Compound & System & Theory & Remark & Result \\
\hline
CH$_3$C(CH$_2$)(CH$_3$)N adsorbed on silicon-terminated Mo$_3$Si(110) after deposition of 14.8 at./nm² of silicon & 1.35 nm² cell & rev-vdW-DF2 & the surface itself rearranges; an adsorbed state may be short-lived; the layer has a lower arrangement that the search missed & shortest bond from adsorbate C to surface Si 1.94 Å; shortest bond from adsorbate N to surface Si 1.75 Å; longest C-C bond length within the adsorbate 1.56 Å; C-N bond length within the adsorbate 1.51 Å \\
CH$_2$* on CH$_3$-precovered Si-terminated t-WSi$_2$(112) (4.8 CH$_3$ per nm²) & 1.24 nm² cell & rev-vdW-DF2 & - & shortest bond from adsorbate C to surface Si 1.88 Å; shortest bond from adsorbate C to surface W 2.45 Å; shortest bond from adsorbate H to surface W 1.97 Å; longest C-H bond length within the adsorbate 1.20 Å \\
CH3 adsorbed on Ru/Si-terminated CsCl-type RuSi(110) precovered with 6.2 CO per nm² & 0.97 nm² cell & rev-vdW-DF2 & the surface itself rearranges & shortest bond from adsorbate C to surface Si 1.90 Å; C-H bond length within the adsorbate 1.10 Å \\
pyridine adsorbed on bare Si(111), with adatoms and rest atoms (2×2) & coverage 0.65 per nm², intact & r2SCAN+rVV10 & - & shortest bond from adsorbate C to surface Si 2.04 Å; shortest bond from adsorbate N to surface Si 1.81 Å; largest change in C-C bond length on adsorption 0.098 Å; largest change in C-N bond length on adsorption 0.073 Å \\